formula & space group & method & result \\
\hline
AlCuPt₂Y & I4̄m2, tetragonal & DFT-r2SCAN & occupation n_4d per Y atom 1.9; centre of gravity of the occupied Y 4d states with respect to the Fermi energy -3.14 eV; occupation n_5d per Pt atom 9.1; centre of gravity of the occupied Pt 5d states with respect to the Fermi energy -3.70 eV; occupation n_3d per Cu atom 9.7; centre of gravity of the occupied Cu 3d states with respect to the Fermi energy -2.85 eV \\
Ce2PaO6 & Immm & DFT-r2SCAN & occupation n_5f per Pa atom 1.5; centre of gravity of the occupied Pa 5f states with respect to the Fermi energy -4.04 eV; occupation n_2p per O atom 4.6; centre of gravity of the occupied O 2p states with respect to the Fermi energy -4.32 eV \\